DFT results

Q: What does DFT (r2SCAN) give for Fe7Mn3PdNi3 (space group No. 99) (remark: doubtful)?
A: The bulk modulus is 151 GPa.

Task: estimate the PET-MAD-S 1.6 (machine-learned potential) result for In3AlSb2As2 (space group P3m1).
Answer: bulk modulus 51 GPa

Q: What does DFT (PBEsol) give for Sc5FeAg4 (space group P4/mmm)?
A: The bulk modulus is 98 GPa.

Q: What does DFT (PBEsol) give for HgZn5S4Te2 (space group R3)?
A: The bulk modulus is 64 GPa.

Q: What does rVV10 give for Mn6GaGe (space group No. 123) (remark: not the ground state)?
A: The bulk modulus is 172 GPa.

Task: estimate the DFT (r2SCAN) result for Mg2TiNbIr2Zn2 (space group No. 115).
Answer: bulk modulus 156 GPa

Task: estimate the PET-MAD-S 1.6+D3(BJ) (machine-learned potential) result for H3CdSBr3 (space group No. 1).
Answer: bulk modulus 13 GPa

Task: estimate the DFT (r2SCAN) result for LiNbIrTl (space group No. 216) (in the LiNbIrAl lattice).
Answer: bulk modulus 269 GPa